Within PBEsol, LiNa₄SbO₅ (space group #8) (remark: doubtful) is found to have a hole mass (harmonic mean over directions) of 6.375 m_e. Within rVV10, In on the Sn site (site 2 of 2) in ordered Sn₀.₈Ge₀.₂Se₂ (space group #164) (1 in 12) (remark: doubtful: it relaxed to a cell whose proportions differ from the given one's by over 8%) is found to have a substitution energy of 0.23 eV. Within r2SCAN, a neutral vacant Se site (next to 1 Al, 2 Cr and 1 Zn) in Zn₂Cr₃AlSe₈ (zinc chromium aluminum selenide) (space group #166) (28-atom cell) is found to have a mean outward shift of the defect site's first shell of neighbours of 0.324 Å and a largest shift of a host atom of 0.801 Å. Within r2SCAN, a neutral vacant Sc site (site 2 of 2) in Sc₂S₃ (scandium sulfide) (space group #15) (30-atom cell) is found to have a mean outward shift of the defect site's first shell of neighbours of 0.043 Å and a largest shift of a host atom of 0.104 Å. Within PBEsol, a (1 0 0)-oriented β-MoGe₂ surface (space group #139) (9.9 Å film) is found to have a work function of 4.69 eV. Ca₃AuSn₃Ge₂ (calcium gold tin germanide) (space group #157) was studied in PBEsol, where its density of states within about 0.4 eV of the Fermi level equals 0.403 states/eV per atom. A (0 1 0)-oriented surface of NaLiTe (sodium lithium telluride) (space group #62) (9.1 Å film) was studied in GAM, where its calculated smallest direct gap equals 1.732 eV. Mn substituting for Ta in Ta2O5 (space group Pmmn) (25% Mn) was studied in PBE0, where its calculated widest gap near the Fermi level equals 1.784 eV, its calculated gap between filled and empty levels equals 1.784 eV, its net spin moment of the cell equals 2 μB and its largest spin moment on one atom equals 2.823 μB. Measurements on undoped Ta2O5 (phase not stated) find a band gap of 4.2 eV (300 K). Within HSE06, a (1 1 0)-oriented ordered Mg₀.₂Cd₀.₈O surface (space group #139) (9.3 Å film) is found to have an ionization potential of 5.26 eV. Rh on the Cu site in CaCu₂O₃ (calcium copper oxide) (space group #59) (25% Rh) was studied in r2SCAN, where its lattice constant a equals 3.881 Å, its lattice constant b equals 11.61 Å, its lattice constant c equals 3.190 Å, its mean distance from the doped site to its 4 nearest neighbours equals 2.003 Å and its change in volume per atom equals -1.497 %. A sheet of PtSn₄S₅Se₅ (space group #8) (1 layer) was studied in r²SCAN+D3(BJ), where its mean distance to the nearest neighbour equals 2.552 Å, its height between the outermost atoms equals 3.458 Å, its lattice constant a equals 3.716 Å and its lattice constant b equals 31.98 Å. Neutral antisite P on the Al sublattice (6-fold site) in Ba₅Al₅P (barium aluminum phosphide) (space group #187) (44-atom cell) was studied in r2SCAN, where its mean outward shift of the defect site's first shell of neighbours equals 0.004 Å and its largest shift of a host atom equals 0.383 Å. Within HSE06, Ti on the Hf site in HfSb₂ (hafnium antimonide) (space group #140) (1 in 8) is found to have a substitution energy of 0.18 eV. Within r2SCAN, a (0 0 1)-oriented pyroxene-type GaBiO₃ surface (14.9 Å film) is found to have an ionization potential of 4.84 eV. A neutral Se interstitial in Sr2Cu3Se2O2 (space group I4/mmm) (36-atom cell, from the pure elements) was studied in r2SCAN (remark: doubtful: a missing or small moment may come from starting with too little spin, or none), where its formation energy equals 2.16 eV. a (1 0 0)-oriented intermetallic Mn₂FeCo surface (space group #119) (5.2 Å film) was studied in r2SCAN (remark: doubtful), where its work function equals 4.55 eV. A neutral vacant Si site (next to 4 Ge) in ordered Si₀.₅Ge₀.₂₅Sn₀.₂₅ (space group #160) (32-atom cell, from the pure elements) was studied in PBEsol, where its formation energy equals 2.13 eV. A (101̄0)-oriented surface of CaTaN₂ (calcium tantalum nitride) (space group #166) (5.4 Å film) was studied in HSE06, where its calculated band gap equals 0.00 eV. A neutral H interstitial defect in Sr₂Mg₅Si₃ (strontium magnesium silicide) (space group #99) (30-atom cell) was studied in r2SCAN, where its largest shift of a host atom equals 0.064 Å. YMnCo4 (space group F-43m) was studied in rev-vdW-DF2, where its density of states within about 0.4 eV of the Fermi level equals 1.117 states/eV per atom, its spin polarisation near the Fermi level equals -62.06 % and its largest spin moment on one atom equals 3.623 μB. Within HSE06, a (101̄0)-oriented intermetallic Rh₂Ni surface (space group #164) (9.1 Å film) (remark: doubtful: it includes the strain energy of another functional's geometry) is found to have a surface energy of 2.11 J/m2. Si on the As site in Ag₃AsSe₄ (space group #215) (1 in 4) was studied in LDA (remark: doubtful: it includes the strain energy of another functional's geometry), where its substitution energy equals -1.30 eV. A (1 1 0)-oriented surface of TiWCr₂N₂ (titanium tungsten chromium nitride) (space group #99) (8.3 Å film) was studied in HSE06, where its calculated band gap equals 0.00 eV. Sn on the Al site in TiTa₂AlC₂ (titanium tantalum aluminum carbide) (space group #194) (1 in 8) was studied in HISS, where its density of states within about 0.4 eV of the Fermi level equals 0.231 states/eV per atom.